originally pristine wurtzite-type ZnO(10-10) surface carrying 11.9 H adatoms per nm², reaction 1/2 H2(g) → H(surface), 1.34 nm^2 surface supercell by RPBE//r²SCAN+rVV10 (remark: not checked against measurements) -> mean energy of reaction for building up this coverage from zero -0.18 eV, average reaction energy from 8.9 per nm² to this coverage -0.06 eV
benzotriazole adsorbed on amorphous SiO2 with 4.1 F per nm², 0.69 intact molecules per nm² by HSE06-D3//r²SCAN+rVV10 (remark: not checked against measurements; one small patch, and a learned potential made the glass; the surface is metastable, as it has a lower form) -> adsorption energy (negative if bound) -0.89 eV
gaseous PtO2, name: platinum dioxide by r²SCAN-D4//ωB97X-D3(BJ) (remark: not checked against measurements; the double hybrid and the other functionals disagree) -> first vertical ionization energy 11.40 eV, anion VDE 2.93 eV
rhombohedral LaAlO3 (R-3c), vacancy of O next to a vacancy of O, in its lowest form at each charge by r2SCAN (remark: rough, as the host's stress is far from linear; a doubtful electronic state; its two charges lie on unlike sites or axes; not checked against measurements) -> pressure coefficient of the energy separation from the VBM up to the (+2/+1) level -6 meV/GPa, pressure dependence of the (+2/+1) level depth below E_C, d(E_C − E_T)/dP 0 meV/GPa
reaction Cu(dmap)* → Cu(CH3N(CH3)CH2C(CH3)O)* + H* on Al-terminated θ-CuAl2(001), dmap: 1-dimethylamino-2-propoxide by r²SCAN+rVV10//rev-vdW-DF2 (remark: this method puts whole depositions too far uphill) -> ΔE of reaction with adsorbates at infinite separation 0.69 eV
gas-phase dissociation HfCpH → HfCp + H by ωB97M-V//ωB97X-D3(BJ) (remark: not checked against measurements; a ground state's spin is unsure; spin-contaminated; a structure keeps a stray imaginary mode) -> bond dissociation energy (BDE) at 0 K 3.10 eV
polar orthorhombic (Pca21) Hf0.5Zr0.5O2 with Ca on 3.12% of the cation sites and compensating vacancies on 1.56% of the O sites, (111) film at -3% biaxial strain, one quasi-random Zr16Hf15CaO63 cell, single domain, axis 1 the long one and 3 along the polarization as counted from fluorite by r²SCAN+rVV10 (remark: not checked against measurements) -> elastic stiffness C44 89 GPa, elastic stiffness C55 91 GPa, elastic stiffness C66 126 GPa
interstitial C defect in the near-interface region of a SiO2/4H-SiC(1-100) stack, 0.1 Å into the amorphous SiO2 from interface 1, bonded to 1 C + 1 O + 1 Si at charge +2, bonded to 1 C + 3 Si at charge -2 by HISS (remark: one site in one model; includes a wider rearrangement of the stack; the same calculation in HSE06 missed its lab check) -> Hubbard U of the defect level, U_eff, with q = +1 as the middle charge state 0.03 eV, Hubbard U of the defect level, U_eff, with q = 0 as the middle charge state 1.97 eV, Hubbard U of the defect level, U_eff, with q = -1 as the middle charge state 0.73 eV
corundum-type Ga2O3, B_Ga by r2SCAN (remark: this charge state isn't settled) -> nearest-neighbor B-O distance (charge state 0) 1.41 Å, Δr(B) from the lattice site, q = 0 0.80 Å
Cl-atom loss on electron ionization of gaseous ZrCl2(OH)2 (products: ZrCl(OH)2⁺ + Cl + 2 e⁻) by B2GP-PLYP-D3(BJ)//ωB97X-D3(BJ) (remark: not checked against measurements) -> thermochemical onset at 0 K 11.95 eV
gaseous tetrakis(tert-butoxo)tin (Sn(OtBu)4), Sn atom (bonded to 4 O), one molecule in free space by r²SCAN+rVV10 -> bonded Sn–O distance 1.96 Å
gas-phase dissociative ionization e⁻ + SiMe3Br → SiMe3⁺ + Br + 2 e⁻ by ωB97M-V//ωB97X-D3(BJ) (remark: not checked against measurements) -> thermochemical onset at 0 K 10.40 eV
Mo self-diffusion along the coincidence interface of Mo(110) with TiN(001), commensurate 12:10 interface supercell, rotated 26.2°, TiN strained -1.9%/-4.1% by r2SCAN (remark: this method missed its lab check; an idealized interface) -> E_m(V_Mo) along [-111] 1.27 eV, E_m(V_Mo) along [1-12] 1.68 eV, E_m^SIA along [-111] for Mo 1.10 eV, E_m^SIA along [1-12] for Mo 1.10 eV
the reaction SiF2I* → SiFI* + F* on Si-terminated IrSi(011) (axes b < a < c) by harmonic transition-state theory on optB88-vdW//rev-vdW-DF2 (remark: the same calculation in rev-vdW-DF2 missed its lab check on barriers) -> log10 of the forward rate coefficient in s⁻¹ at 200 °C 7.4, log10 of the forward rate coefficient in s⁻¹ at 300 °C 8.3, log10 of the forward rate coefficient in s⁻¹ at 400 °C 8.9, 300 °C reverse rate constant per site at unit coverages, log10(k/s⁻¹) 4.4
4H-CSi, Cl_C, 4H polytype, charge +3, on the C site with 4 Si at 1.89 Å, atom: C with 4 Si at 1.82 to 1.91 Å, 3.2 Å from the defect by HSE06 ΔSCF on r²SCAN geometries (remark: such values missed their lab check) -> C 1s core-level shift relative to the same site in the perfect crystal 1.39 eV, C 1s core-level binding energy shift relative to the average over C sites in the perfect crystal 1.36 eV
amorphous SiO2 on amorphous InGaZnO4, model's 5 O atoms bonded to one Ga, one Si and one Zn in the amorphous SiO2 in a stack by PBEsol on HSE06 geometries (remark: atoms' shifts narrowly missed their lab check; one small model of the interface; includes this model's interface dipole) -> mean O 1s chemical shift (initial state) from the average binding energy in the bulk-like region of the amorphous InGaZnO4 0.06 eV, initial-state O 1s XPS shift (minimum, referenced to the average peak position inside the amorphous InGaZnO4 film) -0.38 eV, O 1s ΔBE_max (initial state, vs. a-InGaZnO4 interior mean) 0.70 eV
amorphous Si3N4 surface with 4.3 NH2 nm⁻² and 4.3 NH nm⁻², reaction [C5H9O2]* + HfCp(NMe2)3 → NMe2* + [C5H9O2]Hf(C5H5)(NMe2)2 (HfCp(NMe2)3 = (cyclopentadienyl)tris(dimethylamido)hafnium) at a full inhibitor layer of pivalic acid (bound by tBuCOOH + NH2* → C5H9O2* + NH3; 3.4 per nm²), simulation cell cross-section 1.16 nm² by ωB97M-V//r²SCAN+rVV10 (remark: not checked against measurements; from a constrained structure, not a true saddle; its edge-sharing tetrahedra may be unusually reactive; one patch of a glass that a learned potential made; other bonds change too; the slab has a lower form) -> transition-state energy relative to the separated reactants 5.68 eV, activation barrier from the adsorbed state 6.55 eV
gaseous Si(OH)(OMe)3⁺, doublet, cation of: hydroxytrimethoxysilane by ωB97X-D3(BJ) -> zero-point vibrational energy 3.828 eV
post-reaction complex of the gas-phase protolysis Rh(CH2CHCH2)3 + HCl → Rh(CH2CHCH2)2Cl + CH3CHCH2, singlet state by ωB97X-D3(BJ) -> S_rel (298 K, 1 bar, separated reactants as zero) -143.7 J/(mol K), Hirshfeld partial charge summed over the first reactant's atoms 0.34 e
bare Mo(110) vs. β-Si3N4(0001), σ(OH) = 6.0 nm⁻², σ(NH) = 6.0 nm⁻², initial uptake of MoCl5 with no inhibitor, precursor partial pressure 10 Pa by transition-state theory on optB88-vdW//r²SCAN+rVV10 (no better than guessing on published processes) (remark: r2SCAN+rVV10 missed its lab check on sticking probabilities; first steps on ideal surfaces, not a film's selectivity; the slab has a lower form; this approach missed its lab check on selectivity; uptake on Mo(110) may be too high; uptake on hydroxylated Si3N4 may be too high) -> log₁₀(r(Mo(110))/r(hydroxylated Si3N4)), T = 400 °C 4.2, log₁₀(r(Mo(110))/r(hydroxylated Si3N4)), T = 550 °C 4.2
interstitial Al in amorphous HfSiO4, total charge +3, sample mean over the set of cells by r2SCAN (remark: a learned potential made the glass) -> Bader charge of Al at the start of migration 2.59 e, net spin moment at the initial site of the migration path 0 μ_B, nearest-neighbour distance of Al in the initial state of migration 1.77 Å, host strain energy at the start of the migration path 6.74 eV
zb-AlN:Zn,Si with Zn on 4.17% and Si on 4.17% of cation sites, σ = 0, single SQS configuration, Al44Zn2Si2N48 by r²SCAN+rVV10 (remark: not checked against measurements) -> a 4.365 Å
barium palladium germanide (BaPdGe3) (I4mm), r2SCAN-optimized geometry by HSE06 -> ρ₀λ product along a (constant mean free path approximation) 14.2 ×10⁻¹⁶ Ω m², ρλ along the c axis at constant λ 22.7 ×10⁻¹⁶ Ω m², resistivity-mean free path product ρλ in the constant-λ approximation (from the orientationally averaged conductivity) 16.2 ×10⁻¹⁶ Ω m²
gas-phase DEA reaction AsF5 + e⁻ → AsF4 + F⁻ by B2GP-PLYP-D3(BJ)//ωB97X-D3(BJ) (remark: not checked against measurements) -> thermochemical onset at 0 K 0.92 eV